Calculated properties

With PBEsol, we obtain for tetragonal P42/nmc ZrO₂ with Sr substituting 3.12% of the cation sites and charge-compensating vacancies on 1.56% of the O sites (epitaxially strained to the (001) plane of the polar phase at 0% biaxial strain, in its own lowest-energy orientation, single Zr₃₁SrO₆₃ SQS) (remark: the same calculation in r2SCAN+rVV10 missed its lab check; the tetragonal cell has distorted in this method) an energy relative to the polar Pca21 film of 22.9 meV per formula unit.
Calculations on cerium-doped ZrO₂ in the polar Pca2_1 phase, Ce on 6.25% of cation sites (epitaxially strained to the (111) plane of the polar phase at -3% biaxial strain, in its own lowest-energy orientation, single Zr₃₀Ce₂O₆₄ SQS) with r2SCAN+rVV10 (remark: not checked against measurements) yield an energy relative to the polar Pca21 film of -0.7 meV per formula unit.
Calculations on tetragonal (P42/nmc) Hf0.5Zr0.5O2 with Ti on 6.25% of the cation sites (clamped to the polar phase's (111) plane at -1% biaxial strain, in its own lowest orientation, one quasi-random Hf15Zr15Ti2O64 cell) with r2SCAN (remark: the same calculation in r2SCAN+rVV10 missed its lab check; the tetragonal cell is distorted, and is tetragonal only on average) yield an energy relative to the polar Pca21 film of 26.2 meV per formula unit.
Calculations on antipolar orthorhombic (Pbca) ZrO₂ doped with 6.25 cat.% Ti (epitaxially strained to the (111) plane of the polar phase at -1% biaxial strain, in its own lowest-energy orientation, single Zr₃₀Ti₂O₆₄ SQS) with PBEsol (remark: not checked against measurements) yield an energy relative to the polar Pca21 film of -12.9 meV per formula unit.
Calculations on Si-doped tetragonal Hf₀.₅Zr₀.₅O₂ (P42/nmc) with 6.25% of the cation sites substituted (epitaxially strained to the (111) plane of the polar phase at -2% biaxial strain, in its own lowest-energy orientation, single Hf₁₅Zr₁₅Si₂O₆₄ SQS) with r2SCAN+rVV10 (remark: this method missed its lab check; the tetragonal cell is distorted, and is tetragonal only on average) yield an energy relative to the polar Pca21 film of -63.2 meV per formula unit.
With r2SCAN, we obtain for the antipolar Pbca phase of ZrO₂ with Ba substituted on 3.12% of the cation sites and 1.56% of the O sites vacant for charge compensation (epitaxially strained to the (001) plane of the polar phase at -2% biaxial strain, in its own lowest-energy orientation, single Zr₃₁BaO₆₃ SQS) (remark: not checked against measurements) an energy relative to the polar Pca21 film of -38.4 meV per formula unit.
Calculations on antipolar orthorhombic Pbca HfO₂ (lattice-matched to the polar phase's (101) plane under +2% biaxial strain, in its own preferred orientation by energy) with LDA (remark: not checked against measurements) yield an energy relative to the polar Pca21 film of -11.5 meV per formula unit.
With HSE06 on r2SCAN+rVV10 geometries, we obtain for vacancy-compensated Gd-doped Pca2₁ Hf₀.₅Zr₀.₅O₂, Gd on 6.25% of cation sites and vacancies on 1.56% of O sites (epitaxially strained to the (001) plane of the polar phase at +1% biaxial strain, in its own lowest-energy orientation, single Hf₁₅Zr₁₅Gd₂O₆₃ SQS) (remark: not checked against measurements) an energy relative to the polar Pca21 film of -4.2 meV per formula unit.
With HSE06 on r2SCAN+rVV10 geometries, we obtain for O-deficient, Sc-doped monoclinic Hf₀.₅Zr₀.₅O₂ (P21/c), 6.25% of cation sites holding Sc and 1.56% of O sites empty for charge neutrality (epitaxially strained to the (001) plane of the polar phase at +3% biaxial strain, in its own lowest-energy orientation, single Hf₁₅Zr₁₅Sc₂O₆₃ SQS) (remark: not checked against measurements) an energy relative to the polar Pca21 film of -125.9 meV per formula unit.
Calculations on monoclinic (P21/c) Hf0.5Zr0.5O2 with Al on 6.25% of the cation sites and compensating vacancies on 1.56% of the O sites (clamped to the polar phase's (001) plane at 0% biaxial strain, in its own lowest orientation, one quasi-random Hf15Zr15Al2O63 cell) with HSE06 on r2SCAN+rVV10 geometries (remark: not checked against measurements) yield an energy relative to the polar Pca21 film of -46.5 meV per formula unit.
With LDA, we obtain for vacancy-compensated Ba-doped Pca2₁ HfO₂, Ba on 3.12% of cation sites and vacancies on 1.56% of O sites (epitaxially strained to the (001) plane of the polar phase at +1% biaxial strain, in its own lowest-energy orientation, single Hf₃₁BaO₆₃ SQS) (remark: not checked against measurements) an energy relative to the polar Pca21 film of -5.7 meV per formula unit.
Calculations on antipolar orthorhombic (Pbca) HfO2 with Ce on 6.25% of the cation sites (clamped to the polar phase's (111) plane at 0% biaxial strain, in its own lowest orientation, one quasi-random Hf30Ce2O64 cell) with HSE06 on r2SCAN+rVV10 geometries (remark: not checked against measurements) yield an energy relative to the polar Pca21 film of -8.9 meV per formula unit.
Calculations on the antipolar Pbca phase of Hf₀.₅Zr₀.₅O₂ with La substituted on 6.25% of the cation sites and 1.56% of the O sites vacant for charge compensation (epitaxially strained to the (111) plane of the polar phase at +3% biaxial strain, in its own lowest-energy orientation, single Hf₁₅Zr₁₅La₂O₆₃ SQS) with LDA (remark: not checked against measurements) yield an energy relative to the polar Pca21 film of -12.9 meV per formula unit.